Computed values

Compound & System & Method & Isotropic ¹³C hyperfine coupling constant [MHz] & Dipolar ¹³C hyperfine coupling constant T (A∥ = a_iso + 2T) [MHz] & Voronoi atomic spin population ρ [electrons] \\
\hline
cubic diamond (C) & Mg substitutional neighboring an interstitial H atom, charge +1, spin 1, about C3v symmetry, nucleus: C with 4 C at 1.47 to 1.56 Å, 1.47 Å from the atom with the most spin, mean of 6 alike & PBEsol on HSE06 geometries & -5.03 & 1.36 & 0.017 \\
4H-SiC & Si-site Ga neighboring a vacancy on the C sublattice, 4H polytype, charge 0, spin 1/2, on the hexagonal site of Si and the quasi-cubic site of C, about Cs symmetry, nucleus: C with 4 Si at 1.87 to 1.89 Å, 4.88 Å from the atom with the most spin, mean of 2 alike & PBEsol on HSE06 geometries & 22.8 & 2.69 & 0.032 \\